[PBEsol0] orthorhombic Hg2ZnSeTe2 (#44), at 6 GPa: computed direct band gap = 1.153 eV
[r2SCAN] tetragonal Pd3AgCu2 (#123): mean atomic volume = 14 Å³ per atom